First-principles data

With r²SCAN, we obtain for TaPd9Al2 [P4/mmm, tetragonal] a main component Vzz of the EFG tensor at Ta of -0.54 ×10²¹ V/m², a (Vxx − Vyy)/Vzz at the Ta site of 0.00, an absolute value of eQV_zz/h at the tantalum nucleus of 41.0 MHz, a highest pure quadrupole resonance frequency of tantalum of 8.80 MHz, a main component Vzz of the EFG tensor at Al of 0.09 ×10²¹ V/m² and a (Vxx − Vyy)/Vzz at the Al site of 0.00. Calculations on La5RuAg [C2/c, monoclinic] with r²SCAN yield a main component Vzz of the EFG tensor at Ru of -14.2 ×10²¹ V/m², a (Vxx − Vyy)/Vzz at the Ru site of 0.79, an absolute value of eQV_zz/h at the ruthenium nucleus of 158 MHz, a highest pure quadrupole resonance frequency of ruthenium of 43.2 MHz, a main component Vzz of the EFG tensor at Ag of -4.68 ×10²¹ V/m² and a (Vxx − Vyy)/Vzz at the Ag site of 0.70.